## lithium tetrafluoroaluminate (LiAlF₄) [P4̄3m, cubic]
GGA-PBEsol results
lattice parameter a: 4.146 angstrom
ρ: 2.561 g/cm³
mean nearest-neighbor separation: 1.731 angstrom
shortest nearest-neighbor distance: 1.699 angstrom

## SnAsSe3, In substituting for Sn in a sheet, 1 in 6
GGA-PBEsol results
lattice parameter a: 6.833 angstrom
vertical distance between the top and bottom atoms: 3.567 angstrom
mean distance between the dopant and its 6 nearest neighbours: 2.861 angstrom
change in the in-plane area per atom: -0.750 %

## Ge2Si3 [C2/m], neutral Si vacancy (site 2 of 3), 30-atom cell
GGA-PBEsol results
average outward displacement of the defect's nearest neighbors: -0.530 angstrom
displacement d_max of the most displaced host atom: 2.002 angstrom

## In₂Al₂Se₅S [C2, monoclinic]
GGA-PBEsol results
ΔEf: -0.66 eV per atom

## rock-salt sodium fluoride, Co substituting for Na, 1 in 16
revTPSS results
cell spin magnetic moment: 2.006 μB
maximum site-projected spin moment: 1.903 μB

## YSc4N5 [I4/m]
GGA-PBEsol results
average volume per atom: 11.8 Å³ per atom

## MgZnSe₂ [P3m1, trigonal]
GGA-PBEsol results
static relative permittivity: 8.8

## W₄Mo [C2/m, monoclinic], (100) surface, 19.3 Å film
GGA-PBEsol results
WF: 4.39 eV

## aluminum nitride (AlN) [Fm3̄m, cubic], Si substituting for Al, 1 in 16
GGA-PBE results
remark: doubtful: the moment doesn't fit the electron count, so bands are partly filled on this k-mesh
cell spin magnetic moment: 0.594 μB
maximum site-projected spin moment: 0.157 μB

## copper(I) phosphide (Cu₃P) [P3̄c1, trigonal], neutral vacant Cu site (next to 9 Cu and 3 P), 24-atom cell, P-rich
RPBE results
remark: doubtful: it includes the strain energy of another functional's geometry
energy of formation: 0.08 eV

## NaCuSe [P4/nmm, tetragonal]
GGA-PBEsol results
computed energy gap between occupied and unoccupied states: 0.023 eV

## titanium monosulfide (TiS) [P6₃/mmc, hexagonal], (101̄0) surface, 5.6 Å film
GGA-PBE results
surface energy γ: 0.88 J/m²

## ZnNi3TiSiO8 [R3m]
GGA-PBEsol results
ρ: 5.400 g/cm³
mean nearest-neighbor separation: 1.826 angstrom
lattice parameter a: 5.785 angstrom
length of lattice vector c: 14.18 angstrom
mean separation ⟨d⟩ between nickel and its 6 closest neighbors: 2.052 angstrom
mean separation ⟨d⟩ between zinc and its 6 closest neighbors: 2.080 angstrom

## BeCo [Pm3̄m, cubic]
GGA-PBEsol results
lattice parameter a: 2.565 angstrom
ρ: 6.683 g/cm³
mean nearest-neighbor separation: 2.222 angstrom
mean separation ⟨d⟩ between beryllium and its 8 closest neighbors: 2.222 angstrom
lab value: a = 2.624 Å (B2), density 6.307 g/cm³ (X-ray density)

## η2-AlCu [C2/m, monoclinic], Zn substituting for Cu (site 2 of 3), 6.67% Zn
r²SCAN results
lattice parameter a: 11.99 angstrom
lattice parameter b: 4.077 angstrom
length of lattice vector c: 6.891 angstrom
mean distance between the dopant and its 11 nearest neighbours: 2.614 angstrom
relative change in volume per atom: 0.912 %

## CoNiSi₄ [P4/mmm, tetragonal]
PW91 results
remark: doubtful: it includes the strain energy of another functional's geometry
ΔEf: -0.43 eV per atom

## B6O [R-3m], N substituting for O, 12.5% N
r²SCAN results
lattice parameter a: 5.384 angstrom
length of lattice vector c: 12.27 angstrom
mean distance between the dopant and its 3 nearest neighbours: 1.478 angstrom
relative change in volume per atom: 0.224 %

## ZrNi₄As₂ [P4₂/mnm, tetragonal]
GGA-PBEsol results
DOS within ~0.4 eV of EF: 0.721 states/eV per atom

## CoAg₂Cu [Ama2, orthorhombic]
SevenNet-l3i5 (machine-learned potential) results
average volume per atom: 14.9 Å³ per atom

## Ru₃Ga [I4/mmm, tetragonal], (100) surface, 7.4 Å film
GGA-PBEsol results
DOS within ~0.2 eV of EF: 1.424 states/eV per atom

## beta-germanium nitride [P6₃/m, hexagonal], (0001) surface, 7.7 Å film
HSE06@PBE results
computed band gap: 2.06 eV

## PdAuSn₂ [P3̄m1, trigonal], (112̄0) surface, 4.2 Å film
GGA-PBEsol results
surface energy γ: 0.84 J/m²

## HfZrN₂O [Cm, monoclinic]
MACE-MPA-0+D3(BJ) (machine-learned potential) results
GH: 79.45 GPa
E_Hill: 211.0 GPa
highest Γ-point phonon frequency of the simulation cell: 739.9 1/cm
energy of mixing ΔE_mix (reference states: Hf₂N₂O and Zr₂N₂O, both in space group Cm): -1.39 meV/atom
isotropic Poisson ratio (VRH): 0.328
polycrystalline P-wave velocity: 5.969 km s⁻¹

## Mg₂SnS₃ [P3̄m1, trigonal], (101̄0) surface, 9.8 Å film
GGA-PBEsol results
computed band gap: 0.89 eV

## HfZrTiN₃ [P3m1, trigonal], neutral Hf-on-Ti antisite, 24-atom cell
GGA-PBE results
DOS within ~0.4 eV of EF: 0.327 states/eV per atom

## Ge3Si3N8 [P-6]
GGA-PBEsol results
computed largest gap near EF: 3.175 eV
computed energy gap between occupied and unoccupied states: 3.175 eV

## WMoGeSi₃ [Amm2, orthorhombic]
PET-OMat-S (machine-learned potential) results
average volume per atom: 14.0 Å³ per atom

## 6H-ZnS [P63mc], (10-10) surface, 4.4 Å film
LDA results
computed direct band gap: 0.632 eV
lab value: bulk ZnS (6H, P63mc): band gap 3.84 eV

## IrPtGeSi [Pm, monoclinic], Zn substituting for Pt (10-fold site), under -1.5% of biaxial strain in the (001) plane (on the ordered crystal's own axes), 12.5% Zn
GGA-PBE results
lattice parameter a: 5.458 angstrom
lattice parameter b: 3.585 angstrom
length of lattice vector c: 6.298 angstrom
mean distance between the dopant and its 10 nearest neighbours: 2.690 angstrom
relative change in volume per atom: -0.133 %

## SnGeSe₂ [Pmc2₁, orthorhombic], nanosheet, 3 layers
LDA results
remark: doubtful
IP: 5.02 eV

## KSnAs [P6₃mc, hexagonal], (101̄0) surface, 7.1 Å film
HSEsol results
computed direct band gap: 1.053 eV

## Sc3AlN4 [R-3m], neutral Al vacancy, 32-atom cell
PBE0 results
remark: doubtful: the moment doesn't fit the electron count, so bands are partly filled on this k-mesh
computed largest gap near EF: 1.032 eV
computed energy gap between occupied and unoccupied states: 0.000 eV
cell spin magnetic moment: 1.75 μB
maximum site-projected spin moment: 0.283 μB